| Crystal | Symmetry | measured | Method | Highest longitudinal-optic (LO) polar mode frequency [cm-1] |
|---|---|---|---|---|
| trigonal BaGeTeO6 | #149 | - | DFT-r2SCAN | 734 |
| As2O3 | P21 | - | r²SCAN and r²SCAN+rVV10 | 845 |
| rhombohedral ZnSe | #160 | ZnSe (F-43m): zone-centre LO phonon 253 cm⁻¹ (Raman scattering) | DFT-r2SCAN | 249 |
| tetragonal Ca2YW2O8(AsO4) | #88 | - | DFT-r2SCAN | 938 |
| delta-LaB3O6 | - | - | DFT-r2SCAN | 1275 |
| orthorhombic Ba4InTaO8 | #65 | - | DFT-r2SCAN | 664 |
| LiNbO3-type ZnTiO3 | #161 | - | DFT-r2SCAN | 790 |
| olivine-type LiMgPO4 | - | - | DFT-r2SCAN | 1191 |